Formula; Space group; System; Method; Remark; Result
the gas-phase dissociation SiCl2(OEt) → SiCl(OEt) + Cl; -; -; ωB97M-V//ωB97X-D3(BJ); not checked against measurements; BDE(0 K) 2.56 eV
ZnO (space group P63mc) doped with 1.2×10²¹ cm⁻³ H (2.78% of the O sublattice); -; periodic array of neutral dopants, at the undoped r2SCAN lattice, site symmetry 3m, no spin-orbit coupling; LAK on r2SCAN geometries; "the same calculation in HSE06 missed its lab check; another form is close in energy, and other methods may prefer it"; "E_F − E_V 2.632 eV; upward shift of the absorption onset energy 1.305 eV; optical effective mass of the conduction electrons 0.544 m_0; bare free-carrier plasmon energy 1.73 eV"
amorphous In-Ga-Zn oxide (In:Ga:Zn = 1:1:2); -; "Zn atom (bonded to 4 O; 3.95 Å from the defect) at interstitial H (charge +1; as a hydroxyl; nearest metals Zn at 2.6 Å, In at 2.6 Å, In at 2.8 Å, Zn at 2.8 Å and Ga at 3.0 Å)"; r²SCAN; "such values missed their lab check; a learned potential made the glass"; "⁶⁷Zn quadrupolar coupling constant C_Q -8.9 MHz; η (EFG) 0.46"
NH2 adlayer on Si-terminated TiSi2 (C54) (111); -; 1.36 nm² cell; rev-vdW-DF2; "not checked against measurements; the surface itself rearranges; lies above a mixture of thinner and denser layers in rev-vdW-DF2"; "mean energy of formation per adsorbate from NH3(g) and H2(g) at 7.3 per nm² -0.61 eV; mean energy of formation per adsorbate from NH3(g) and H2(g) at 8.8 per nm² -0.54 eV"
amorphous HfO2 surface bearing 6.7 OH groups per nm²; -; "reaction APTES → Si(OEt)2(C3H8N)* + OEt* (with further changes of bonds; APTES = (3-aminopropyl)triethoxysilane), 1.19 nm² cell, gas at 10 Pa"; transition-state theory on rev-vdW-DF2//r2SCAN+rVV10; "this method missed its lab check on sticking probabilities; a lower path may exist; one patch of a glass that a learned potential made; other bonds change too; the product can fall back, so it assumes a further step that takes 1 s"; "log10 of the net turnover frequency in s⁻¹ at 150 °C, neglecting competing reactions 0.3; log10 of the net turnover frequency in s⁻¹ at 250 °C, neglecting competing reactions 1.2; log10 of the net turnover frequency in s⁻¹ at 350 °C, neglecting competing reactions -0.7; log10 of the net turnover frequency in s⁻¹ at 450 °C, neglecting competing reactions -2.9"
Zn(C2H5)F adsorbate on Rh(111); -; -; r2SCAN+rVV10//rev-vdW-DF2; "the same calculation in rev-vdW-DF2 missed its lab check; some starts fell apart, so it may be short-lived; the slab's lower magnetic state isn't used"; "adsorbate binding energy (negative = attractive) -1.72 eV; E_f (vs. Zn(s), CH4(g), HF(g), H2(g)) 0.38 eV"
Co(0001) (clean surface); -; "reaction Mo(MeCp)(CO)2(NO) → C8H6MoNO3* + H* (by C-H scission; Mo(MeCp)(CO)2(NO) = dicarbonyl(methylcyclopentadienyl)(nitrosyl)molybdenum), 0.84 nm² cell, gas at 10 Pa"; transition-state theory on optB88-vdW//r2SCAN+rVV10; "r2SCAN+rVV10 missed its lab check on sticking probabilities; assumes that the H is carried off; other bonds change too; with estimated vibrations"; "log10 of the net turnover frequency in s⁻¹ at 150 °C, neglecting competing reactions -0.7; log10 of the net turnover frequency in s⁻¹ at 250 °C, neglecting competing reactions 2.0; log10 of the net turnover frequency in s⁻¹ at 350 °C, neglecting competing reactions 3.6; log10 of the net turnover frequency in s⁻¹ at 450 °C, neglecting competing reactions 4.0"
α-cristobalite SiO2(101) with 4.9 Q³ silanols/nm²; -; "C atom (in C12H16HfN; bonded to H, 2 C and Hf; one of 8 alike) of the adsorbed product of the step O-Hf(MeCp)2(OMe)* + NH3 → O-Hf(MeCp)2(NH2)* + MeOH (earlier: Hf(MeCp)2Me(OMe) binds at O-H and loses Me as CH4), coverage 0.61 per nm²"; HSE06 ΔSCF on r2SCAN+rVV10 geometries; "its lab check passed, but had no case like this; the product may have lower forms"; E_B(C 1s) (adsorbate-free surface E_vac = 0, calibrated to one experimental line) 290.22 eV
atomic Ir adsorbed on Ir(111) precovered with 3.9 C per nm²; -; 1.03 nm² cell; rev-vdW-DF2; the search may have missed a lower arrangement of the layer; "net QTAIM charge on the adsorbate 0.16 e; Δφ on adsorption -0.58 eV; highest-frequency harmonic mode of the adsorbate 198 cm^-1"
cyclo[CCHCH(O)CHCHCH]* + * → cyclo[CCCH(O)CHCHCH]* + H* over Mo(321); -; -; RPBE//rev-vdW-DF2; -; activation energy from the adsorbed reactant 0.29 eV
cyclo[CH(SiCl2)CHCHCHCH] adsorbed on Si-terminated TiSi(210) (axes b < c < a); -; -; rev-vdW-DF2; -; "net QTAIM charge on the adsorbate -0.79 e; adsorption-induced work function shift Δφ for a surface area of 0.97 nm² per adsorbate -0.20 eV; highest-frequency harmonic mode of the adsorbate 3134 cm^-1"
gas-phase reaction Co(MeCp)(C4H6) → Co(C4H6) + MeCp; -; C4H6: butadiene; ωB97M(2)//PBE0-D3(BJ); "not checked against measurements; far from the other functionals; a ground state's spin is unsure"; DH_298 (bond dissociation enthalpy) 596.9 kJ mol⁻¹
h-boron nitride; -; potassium-on-boron substitution (K_B), in the growth that favours it most, with chemical potentials relative to the elements of 0 eV for K and -1.77 eV for B; r2SCAN+rVV10 with HSE06 band edges + a polaron self-interaction correction; not checked against measurements; energy of formation for net charge -1 with the electron chemical potential at the VBM 9.21 eV
amorphous mixed oxide of indium, gallium and zinc in the atomic proportions 5:1:6; -; "O atom (of a hydroxyl; neighbours Zn at 2.05 Å (which has 4 O), In at 2.10 Å (6 O), In at 2.54 Å (6 O); H at 0.971 Å; 0.97 Å from the defect) at interstitial H (charge +1; as a hydroxyl; nearest metals Zn at 2.2 Å, Zn at 2.5 Å, In at 2.6 Å, In at 2.7 Å and Ga at 2.9 Å)"; r2SCAN with a full core hole; "such values missed their lab check; a learned potential made the glass"; "O K-edge XAS onset shift vs. the same atom in the defect-free structure 2.26 eV; O K-edge XANES centroid shift (same atom, with defect minus without) 0.76 eV"
PbF3⁻ + F dissociation channel of electron attachment to an isolated PbF4 molecule; -; -; CCSD(T)//ωB97X-D3(BJ); not checked against measurements; reaction threshold energy from thermochemistry at 0 K -1.94 eV
reduced-density amorphous InGaZnO4 (ρ = 5.24 g cm⁻³); -; "Ga atom (bonded to 4 O; 3.53 Å from the defect) at an O vacancy (charge +2; the missing O was bonded to 1 Ga and 2 Zn; nearest metals Zn at 1.9 Å, Zn at 2.0 Å, Ga at 2.2 Å, Zn at 3.3 Å and Ga at 3.5 Å)"; r²SCAN; "such values missed their lab check; a learned potential made the glass; the sign means little, as η is near 1"; "quadrupole interaction constant C_Q of the ⁷¹Ga nucleus -20.5 MHz; η (EFG) 0.91"
amorphous Si2N2O surface model with NH2, OH and NH groups at respective areal densities of 1.7, 3.4 and 3.4 nm⁻²; -; reaction N-H* + HfCl4 → N-HfCl3* + HCl, 1.18 nm² cell; optB88-vdW//r2SCAN+rVV10; "not checked against measurements; its edge-sharing tetrahedra may be unusually reactive; one patch of a glass that a learned potential made; the slab has a lower form"; "ΔE, separated reactants → adsorbed products -0.59 eV; ΔE_r for non-interacting reactants going to non-interacting products -0.14 eV; energy cost of desorbing the volatile by-product 0.45 eV"
SiHOH* → OH* + SiH* on Si-terminated tetragonal MoSi2(112); -; -; optB88-vdW//rev-vdW-DF2; the same calculation in rev-vdW-DF2 missed its lab check; activation energy from the adsorbed reactant 0.40 eV
molybdenum phosphide (MoP); P-6m2, No. 187; freestanding 1.75-nm-thick (0001)-oriented thin film, 11 atomic layers, both faces Mo-terminated, with 5.5 O atoms/nm² adsorbed in an ordered layer on the top face; RPBE on rescaled r2SCAN geometries; not checked against measurements; adsorption energy per O atom relative to ½ O2 (negative = bound, no ZPE) -3.80 eV
copper (Cu); Fm-3m, No. 225; Al_Cu-C_i pair, 108-site supercell; PBEsol on rescaled r2SCAN geometries; "not checked against measurements; may not be converged with the k-mesh"; E_bind for the most energetically favourable geometry found (positive if bound) 0.007 eV
5-layer stack of GaS in AbbA BccB AbbA BccB AbbA stacking; -; sites lettered from the bottom, anions in capitals; optB86b-vdW; not checked against measurements; "lattice constant set equal to that of the freestanding monolayer 3.592 angstrom; interlayer adhesion energy per interface 19.28 meV Å⁻²; Δφ (electrostatic potential in vacuum, above minus below) 0.0 mV; out-of-plane dipole moment per unit area P_2D (positive upward) 0.000 pC/m"
amorphous mixed oxide of indium, gallium and zinc in the atomic proportions 10:1:1; -; In atom (bonded to 5 O at 2.05 to 2.29 Å), defect-free, quenched sample 1; LAK on r2SCAN geometries; "such values missed their lab check, which had only other elements; a learned potential made the glass"; quadrupole coupling constant C_Q of ¹¹⁵In 189 MHz
NH2/NH-terminated a-Si3N4 (4.3 NH2 nm⁻², 4.3 NH nm⁻²); -; etch step (*N)2(*NH)SiF + HF(g) + H2O(g) → (*N)(*NH)SiF2 + *NH + H2O(g) (HF breaking the Si-N back bond (to *N), with H2O as the proton's relay), at the Si that starts bonded to F at 1.61, N at 1.70, N at 1.78 and N at 1.82 Å, whose 1.78 Å bond breaks, 1.16 nm² cell; r2SCAN+rVV10; "its edge-sharing tetrahedra may be unusually reactive; one patch of a glass that a learned potential made; one site of one small amorphous model; the surface is metastable, as it has a lower form"; "vacuum-aligned highest occupied level of the product slab, free of gaseous products -4.74 eV; lowest unoccupied energy level of the slab relative to vacuum after the reaction step and removal of any gaseous product -0.79 eV; Δμ_⊥ per cell (outward positive, post-step minus pre-step surface, any gas product gone) 0.03 e Å"
Ge–H bond-breaking reaction between the HF2⁻ anion and the Ge model cluster GeH2(GeH3)-H with water as solvent; -; 3 further explicit waters, etchant at 1 mol/L, direct path with no adduct; LC-ωPBE-D3(BJ)/SMD//B3LYP-D4; "this method missed its lab check; the change with temperature is unreliable; ωB97M-V's barriers for Ge and SiGe are far above those from measured etch rates"; log10 of the reaction rate per bond in 1/s from the Eyring equation at 80 °C with 1 M etchant -8.9
Au_6 on clean MgO(100); -; lowest form found, unreacted with the surface; GGA-PBEsol; "the same calculation in r2SCAN+rVV10 missed its lab check; a larger cell may hold a lower, longer shape"; "energy released per atom when isolated adatoms aggregate into the cluster (positive if exothermic) 1.42 eV; ΔE per atom relative to bulk metal 1.14 eV; per-atom atomization energy of the supported cluster, to free atoms and the bare surface 2.59 eV; splitting energy into 4-atom + 2-atom adsorbed clusters 1.52 eV; splitting energy into 3-atom + 3-atom adsorbed clusters 2.83 eV"
aqueous oxidation of the Si-Si bond of SiH2-SiH2 in the ring SiH2(SiH2)5 (a cluster model of amorphous silicon) by HO2⁻; -; 3 further explicit waters, etchant at 1 mol/L, an alternative to the lowest path found, multistep oxidation; PBE0-D3(BJ)/SMD//B3LYP-D4; this method missed its lab check; overall free-energy barrier ΔG‡ (25 °C, largest climb from the reactants or any earlier minimum) 50.4 kJ mol⁻¹
amorphous mixed oxide of indium, gallium and zinc in the atomic proportions 1:3:2; -; "O atom (bonded to 1 In, 1 Ga and 2 Zn; 3.44 Å from the defect) at an O vacancy (charge 0; the missing O was bonded to 2 Ga and 1 Zn; nearest metals Ga at 1.6 Å, Ga at 1.7 Å, Zn at 1.8 Å, Ga at 3.7 Å and Zn at 3.9 Å)"; r²SCAN; "not checked against measurements; a learned potential made the glass; with the core hole its sign may differ"; "initial-state contribution to the O 1s binding energy shift from the average over O atoms in the defect-free film -0.17 eV; O 1s binding energy shift in the initial-state approximation, relative to the same atom without the defect 0.07 eV"
gaseous AsH2(OiPr); -; name: isopropoxyarsine; r2SCAN-D4//ωB97X-D3(BJ); "not checked against measurements; the ion is at best metastable"; "first adiabatic ionization energy 8.68 eV; adiabatic electron affinity (AEA) -0.10 eV; vertical electron detachment energy of the anion 1.09 eV"
gas-phase reaction AsCl2(OEt) → AsCl2 + OEt; -; -; a collision-limit estimate on CCSD(T)//PBE0-D3(BJ); not checked against measurements; "maximum possible log10 k∞ at 200 °C, k∞ in s⁻¹ -14.9; maximum possible log10 k∞ at 300 °C, k∞ in s⁻¹ -8.8; maximum possible log10 k∞ at 400 °C, k∞ in s⁻¹ -4.6"
ScAl7N8; Cm; interstitial Fe, an ordered alloy; r2SCAN with HSE06 band edges; "a lower state may be missing; less sure for a partly filled d or f shell; the host's gap may be too narrow"; "(2+/+) level relative to the valence band maximum 2.65 eV; (2+/+) level's depth below the conduction band minimum 2.70 eV; (+/0) level relative to the valence band maximum 3.94 eV; (+/0) level's depth below the conduction band minimum 1.40 eV; (0/-) level relative to the valence band maximum 4.83 eV; (0/-) level's depth below the conduction band minimum 0.51 eV"
amorphous MoO3 with 4.1 OH per nm² (a model of molybdenum's native oxide); -; reaction O-H* + MoO2Cl2 → O-MoO2Cl* + HCl, 1.46 nm² cell; r2SCAN+rVV10; "this method missed its lab check on barriers; from a constrained structure, not a true saddle; one patch of a glass that a learned potential made"; "E_a from the adsorbed state 0.96 eV; ΔE‡ relative to the separated reactants 0.02 eV"
amorphous Ga-Zn oxide (Ga:Zn = 1:1); -; "Ga atom (bonded to 4 O; 3.38 Å from the defect) at an O vacancy (charge +2; the missing O was bonded to 2 Ga and 1 Zn; nearest metals Ga at 1.9 Å, Ga at 2.0 Å, Zn at 2.2 Å, Zn at 3.1 Å and Ga at 3.2 Å)"; LAK on r2SCAN geometries; "such values missed their lab check; a learned potential made the glass; the sign means little, as η is near 1"; quadrupole interaction constant C_Q of the ⁷¹Ga nucleus -14.5 MHz